Calculated properties

Compound  System  Method  Total spin moment per cell [Bohr magnetons]  Largest local spin magnetic moment μ$_{spin}$ [Bohr magnetons]
Ag$_2$HfCl$_6$  point defect V$_{\mathrm{Hf}}^{0}$ in a sheet, periodic cell with 36 atoms  DFT-PBEsol  4  0.254